DFT results

With DFT-PBEsol, we obtain for the band of the bend of GeH bonded to Ge and two Si (2 modes per cell) at the reacting site after the step NH3(g) → NH2* + H* (at the two atoms of one dimer (bare Ge and bare Ge)) on H/Si(001)-(2×1) (fully covered apart from the reacting sites) (lateral cell size 2.4 nm²) (remark: not checked against measurements; the product may have lower forms) an absolute IR intensity A per cell (E-field perpendicular to the surface) of 15 km/mol.
With DFT-PBEsol, we obtain for the band of the scissor of CH2 bonded to C and Si (one mode per cell) at the reacting site after the step O-H* + Si(nPr)Cl3 → O-Si(nPr)Cl2* + HCl on α-cristobalite SiO2(101) with 4.9 single silanols per nm² (1.6 nm² cell) (remark: not checked against measurements; the product may have lower forms; rough, from few k-points) an in-plane infrared intensity Ix + Iy per cell of 1.2 km/mol.